compound & symmetry & functional & HSE06 Raman efficiency of the most intense line above 50 cm⁻¹ [10⁻⁹ per cm and steradian] & HSE06-calculated total Raman efficiency S$_{tot}$ for shifts above 50 cm⁻¹ without LO lines [10⁻⁹ per cm and steradian] & integrated intensity of the strongest Raman mode normalized to the total spectral area, calculated with HSE06 [%] & HSE06 maximum zone-center phonon frequency without the non-analytical term correction [1/cm] \\
\hline
CuVO$_2$ & C2/m & HSE06 hybrid DFT & 293.5 & 514.4 & 57 & 702 \\